First-principles data

Formula; System; Method; Remark; Result
aqueous half-reaction [Ce(OH)(H2O)7]³⁺ + H2O + e⁻ ⇌ [Ce(OH)(H2O)8]²⁺; -; ωB97M-V/SMD//B3LYP-D4 with 12 explicit outer waters; the method's mean absolute error on like measurements is 0.19 V; standard potential E° vs. SHE 1.57 V
(Gd_Hf, V_O) defect pair at the 180° domain wall parallel to (010) in the polar orthorhombic Pca2₁ phase of Hf0.5Zr0.5O2; unchanged tetragonal pattern, no offset of the polar layers, alternating (001) cation layers, defect complex of charge +1 at (0, 0, 0) and (0.25, -0.25, 0.25) in the nonpolar parent's unit cell, 3-coordinated O site, one complex per 53 Å² of domain wall, wall propagating by O shifts within the same cation tetrahedron; r2SCAN+rVV10; not checked against measurements; energy barrier for moving the defect-free domain wall over the same wall area 0.141 eV
added carbon atom in amorphous TaN; averaged over cells, excluding ZPE; RPBE on rescaled r2SCAN geometries; "not checked against measurements; leaves out a cell with no converged saddle; for H in metallic glasses such barriers are mostly above the measured ones; a learned potential made the glass"; activation energy of permeation (per atom, from diamond) 3.23 eV
porous low-k organosilicate glass (SiCOH) with two methyl groups per three Si atoms (simulated as Si27C18O45H54); reaction Si-O + HBr → Si-Br + H-O of one molecule with one Si-O bond, at one 1.62 Å bond picked as typical, with the attacked Si bonded to 3 O and 1 C, and the leaving O to 2 Si at an angle of 141° to the bond, before the molecule comes; r2SCAN+rVV10; the glass is a bond-switching model; "net Bader charge of the silicon atom under attack 3.15 e; QTAIM charge of the leaving O atom -1.64 e"